First-principles data

TASK run on near-interface N_O plus H in an a-Al2O3/a-InGaZnO4 stack, 0.2 Å deep in a-InGaZnO4, measured from interface 1 (remark: one site in one model; a metastable level in HSE06; the glass itself may hold the carrier; the passivant doesn't stay bonded at the defect; the same calculation in HSE06 missed its lab check) finished: ε(+1/0) − E_VBM, a-InGaZnO4 = 0.14 eV